Task: estimate the r2SCAN+rVV10 result for Au2GeMoO6 (P-1, triclinic).
Answer: V/N 14.1 Å^3/atom

Q: What does optB86b-vdW give for LaInS2 (I4_1/amd, tetragonal)?
A: The theoretical bandgap is 0.00 eV.

Task: estimate the PBEsol result for KSbO3-type Bi3Os3O11.
Answer: elastic shear modulus 78 GPa and Young's modulus of elasticity 204 GPa

Q: What does r2SCAN give for Ta2RhZn (R-3m, rhombohedral)?
A: The crystallographic density Dx is 13.79 g/cm^3, the E_hull (compound itself excluded from the hull) is 174 meV per atom, the cohesive energy per atom is 5.92 eV atom⁻¹ and the N(EF) is 0.68 per eV per atom.